- Si, substitutional tungsten, charge -1, spin 1/2, about D2d symmetry, nucleus: Si with 4 Si at 2.35 to 2.36 Å, 4.52 Å from the atom with the most spin, mean of 8 alike: r2SCAN on HSE06 geometries ∫(ρ↑ − ρ↓) dV over the atom's Voronoi cell 0.000 electrons
- an N dangling bond (backed by two Ga and one Al) with Se in place of the N near the interface of Al2O3 on Al0.25Ga0.75N(0001), 1.3 Å into the Al0.25Ga0.75N from interface 2, the N face, (000-1), of Al0.25Ga0.75N against Al2O3: HISS (remark: one site in one model; shallow levels aren't counted) most stable defect charge state with the Fermi energy at the valence-band maximum of Al₀.₂₅Ga₀.₇₅N 1 e, charge state with the lowest formation energy for E_F at the CBM of Al₀.₂₅Ga₀.₇₅N 0.00 e
- single B atom adsorbed on a suspended 2H-MoSe₂ monolayer: HSE06 (remark: the same atoms are lower as another defect; such values missed their lab check) acceptor ionization energy (0/1-) 1.81 eV, E_CBM - E(0/1-) 0.17 eV, Fermi-level position of the 0/-1 charge-state transition, with the vacuum level as zero -3.92 eV
- MoP [P-6m2], Zn migration by the vacancy mechanism, on Mo's site, paired with a vacancy of Mo: PBEsol on r2SCAN geometries (remark: not checked against measurements; a structure wasn't relaxed in its final electronic state; a saddle isn't fully relaxed; activation energies built on it missed their lab check) migration barrier within the (001) plane 3.98 eV, upper bound on the 3D migration barrier 5.72 eV, highest transition-state energy among the impurity hops, referenced to the ground-state impurity–vacancy complex 3.98 eV
- O vacancy with added 2 F near the interface of HfO2/SiO2 on Si(001) (model 2), at a depth of 0.0 Å in Si, measured from interface 1 between its upper (001) face and SiO₂: r²SCAN (remark: one site in one model; one charge is only metastable; the same calculation in HSE06 missed its lab check) +2/0 trap level above the silicon valence band edge -0.42 eV, +1/0 trap level above the silicon valence band edge -0.96 eV
- monoclinic HfO₂, niobium at the hafnium position paired with sulfur at the oxygen position, charge 0, spin 1/2, on the O site with 3 Hf at a mean 2.08 Å, about C1 symmetry, nucleus: Nb with 6 O at 2.09 to 2.23 Å and 1 S at 2.31 Å, part of the defect and with the most spin: HSE06 (remark: transition-metal guests' couplings missed their lab check; much of the isotropic part may be the PAW potential's error; the PAW potential put a test molecule's isotropic part far off; the orbital term is left out, and may be large) ⁹³Nb principal hyperfine coupling constant of smallest magnitude -76.9 MHz, ⁹³Nb principal hyperfine coupling constant of intermediate magnitude -185 MHz, ⁹³Nb HFC principal value (largest in magnitude) -404 MHz, core-polarization contribution to the ⁹³Nb isotropic hyperfine coupling constant -46.2 MHz
- N-incorporated SiO₂ on the polar surfaces of 4H-SiC, Si atom (bonded to 3 O at 1.64 to 1.65 Å and 1 Si at 2.48 Å; 1.4 Å from the defect's centre; 5.4 Å into the amorphous SiO2 from the interface at the C face (000-1) of 4H-SiC) at an O vacancy (charge 0; 4.3 Å into the amorphous SiO2 from the interface at the C face (000-1) of 4H-SiC) in a stack: r2SCAN ΔSCF on HSE06 geometries (remark: atoms' shifts narrowly missed their lab check; one small model of the interface; the frozen core made Si's shifts 12% too large in test molecules) Si 2p CLS vs. the same atom with the defect absent -0.69 eV
- amorphous In-Ga oxide (In:Ga = 2:1), In atom (bonded to 6 O; 3.85 Å from the defect) at an O vacancy holding one H (charge +1; as H on metal; the missing O was bonded to 2 In and 2 Ga; nearest metals Ga at 2.0 Å, In at 2.0 Å, In at 2.2 Å, Ga at 2.5 Å and Ga at 3.7 Å): r²SCAN (remark: not checked against measurements; a learned potential made the glass; without the cell's charged background, about 0.2 eV higher per unit of positive charge; with the core hole its sign may differ) initial-state In 1s core-level shift (CLS) from the mean In binding energy in the defect-free film -0.16 eV, initial-state ΔBE(In 1s) vs. the same atom without the defect 0.05 eV
- bilayer of BiTeBr (Te-Bi-Br from the bottom) on BiTeBr (Br-Bi-Te from the bottom) in AcB CaB stacking, stacking listed bottom to top, anions in uppercase: r2SCAN+rVV10 (remark: not checked against measurements) interlayer gap Δz between the interfacial atomic planes 3.281 Å, out-of-plane potential difference (top minus bottom, in vacuum) -33.0 mV, interlayer C-mode frequency (rigid-layer approximation) 12.7 cm⁻¹, layer-breathing mode (LBM) frequency for rigid layers 22.1 cm⁻¹, electrostatic potential offset Δφ of the upper layer relative to the lower (averaged over atomic positions) -35.5 mV, sheet density of electrons donated by the lower layer to the upper layer 1.23 ×10¹² cm⁻²
- AlAs, titanium at the aluminum position, most favourable atomic arrangement for each defect charge: HSE06 (remark: not checked against measurements) relaxation volume of the defect with charge +1, electron chemical potential at the VBM 3.3 Å3, relaxation volume of the defect with charge +1, electron chemical potential at the CBM -0.2 Å3, strain derivative of the defect formation energy, dE_f/dε, for biaxial tension in the (001) plane, q = +1, E_F at the VBM -16 meV/%, dE^f/dε under [110] uniaxial tension, charge state +1, E_F = E_V -8 meV/%
- bare (1̄11) surface of the monoclinic polymorph of ZrO₂, ordered monolayer of the thiol C12H23F3S (R-SH → RS* + H*, R = 12,12,12-trifluorododecyl, H* on a surface anion), packing density 4.51 molecules/nm², 2 per supercell: BEEF-vdW on rev-vdW-DF2 geometries (remark: not checked against measurements; protons moved, so the layer isn't quite the equation's product) per-molecule reaction energy ΔE_r (from the uncoated surface and gaseous reactant, ΔE_r < 0 favorable) -1.05 eV
- adlayer of vtms on Al/Cu-terminated θ-CuAl2(101), 1.41 nm² cell, vtms: vinyltrimethylsilane, SiC5H12: rev-vdW-DF2 (remark: not checked against measurements; a forced packing, past saturation) mean adsorption energy per adsorbate at 3.6 per nm² (negative values mean binding) -0.44 eV
- gaseous SiF3(OEt), name: ethoxytrifluorosilane: G0W0@ωB97X-D3(BJ)//ωB97X-D3(BJ) (remark: not checked against measurements) BE of occupied level 13 (levels counted from the highest, degeneracies grouped) 20.2 eV, BE of occupied level 14 (levels counted from the highest, degeneracies grouped) 21.5 eV, BE of occupied level 15 (levels counted from the highest, degeneracies grouped) 25.1 eV, BE of occupied level 16 (levels counted from the highest, degeneracies grouped) 32.3 eV, BE of occupied level 17 (levels counted from the highest, degeneracies grouped) 37.9 eV, BE of occupied level 18 (levels counted from the highest, degeneracies grouped) 38.7 eV
- gas-phase protolysis Co(acac)2 + (CH3)3CNH2 → Co((CH3)3CNH)(acac) + Hacac, Hacac: acetylacetone (enol), acac: acetylacetonate: r2SCAN-D4//ωB97X-D3(BJ) (remark: the same calculation in ωB97M-V missed its lab check on transition metals' reaction enthalpies) H(products) − H(reactants) at 298 K 137.1 kJ mol⁻¹
- the reaction Ru(cymene)(chd)* → Ru(cyclo[C(C(CH3)2)CHCHC(CH3)CHCH])(chd)* + H* on Ru(0001) precovered with 5.0 O per nm², 1.59 nm² cell, chd: 1,3-cyclohexadiene, cymene: p-cymene: harmonic transition-state theory on RPBE//rev-vdW-DF2 (remark: may be too fast, as any rise to the separated fragments isn't counted; the reactant is unbound in this method, so this means little) log10(k_f/s⁻¹) at 200 °C -3.9, log10(k_f/s⁻¹) at 300 °C -1.0, log10(k_f/s⁻¹) at 400 °C 1.0
- LaF3(0001), ligand transfer F* + BCl3 → Cl* + BFCl2, which hands Cl to a top La atom (originally bonded to 9 F; already with 2 Cl in place of as many F), 1.33 nm² cell: RPBE//r2SCAN+rVV10 (remark: not checked against measurements; other bonds change too) reaction energy from the most strongly bound state found to the separated products 0.07 eV